Computed values

crystal, space group, case, functional, remark, integrated p spin density inside the atomic PAW sphere [electrons]
monoclinic ZrO2, P21/c, "Ca on Zr's site next to a vacancy of O, charge +1, spin 1/2, on the O site with 3 Zr at a mean 2.09 Å, about C1 symmetry, nucleus: O with 3 Zr at 2.05 to 2.22 Å, 2.53 Å from the atom with the most spin", HSE06, this charge is never the stable one, 0.085